First-principles data

crystal  space group  system  experimental value  method  calculated bandgap [eV]
PbSnS2  Amm2, No. 38  -1% biaxial strain in the (001) plane  unstrained PbSnS2 (Pnma): optical gap = 1.05 eV  LDA  0.20
LaInHgS3  Cmcm, No. 63  +1% uniaxial strain along [100]  -  HSE  1.30
TaNbRu2Cu4  Pmm2, No. 25  -  -  MVS  0.00
WPd2Pt  I4/mmm, No. 139  +3% biaxial strain in the (001) plane  -  r²SCAN  0.00
C6HCl2N3O6  C2, No. 5  at 1.5 GPa  -  GW (G0W0 from r2SCAN)  5.07
Mn4CdGaC2  P-6m2, No. 187  on the lattice of Mn4ZnGaC2  -  PBEsol+DMFT  0.00
TiRh2Al5  Cm  -  -  HSE03+SOC  0.00
Zr3VCN3  P4/mmm, No. 123  on the lattice of Zr3HfCN3  -  LDA  0.00